Q: What does DFT-HSE06 give for Ga7N2P5 (space group I-4m2)?
A: The E_onset (α = 10 μm⁻¹) is 2.704 eV, the R(589 nm) is 27.28 %, the refractive index at 589 nm is 3.175, the optical extinction coefficient at a wavelength of 589 nm is 0.182, the refractive index at 193 nm is 2.363 and the optical extinction coefficient at a wavelength of 193 nm is 3.108.

Q: What does DFT-HSE06 give for Hg2Zn2SSe2Te (space group Amm2)?
A: The E_onset (α = 10 μm⁻¹) is 2.614 eV, the R(589 nm) is 23.34 %, the refractive index at 589 nm is 2.849, the optical extinction coefficient at a wavelength of 589 nm is 0.223, the refractive index at 193 nm is 2.215 and the optical extinction coefficient at a wavelength of 193 nm is 1.967.